Calculated properties

PET-MAD-S 1.6 (machine-learned potential) predicts that Ga4AsP3 in P-43m has an enthalpy of formation of -0.5 eV per atom. PBE+D3(BJ) predicts that Al6N5P in P-6m2 has an enthalpy of formation of -0.3 eV per atom. PBEsol gives Sn2Ti2Ca in P4/nmm an enthalpy of formation of -0.1 eV per atom. PBEsol predicts that LaPbAlTiO6 in P42/mmc has an enthalpy of formation of -2.9 eV per atom. r2SCAN+D3(BJ) predicts that Na6AsBi in P-6m2 (remark: doubtful: it includes the strain energy of another functional's geometry) has an enthalpy of formation of -0.5 eV per atom. PBE predicts that Cd6S5Te in P3m1 (remark: doubtful: it includes the strain energy of another functional's geometry) has an enthalpy of formation of -0.6 eV per atom. PBE predicts that AlGa2PAs2 in I-4m2 has an enthalpy of formation of -0.4 eV per atom. PBEsol predicts that VGaLi2O4 in C2/m has an enthalpy of formation of -2.1 eV per atom. LDA gives Na2RuO3 in C2/m (remark: doubtful) an enthalpy of formation of -1.7 eV per atom. PBEsol gives Pd4GeSi in Pmc2_1 an enthalpy of formation of -0.7 eV per atom. PBE predicts that α-cristobalite GeO2 in P41212 has an enthalpy of formation of -1.4 eV per atom. Measurements on GeO2 (phase not stated) find a formation enthalpy of -580 kJ/mol (298 K). PET-MAD-S 1.6 (machine-learned potential) predicts that a sheet of PtSSe has an enthalpy of formation of -0.4 eV per atom.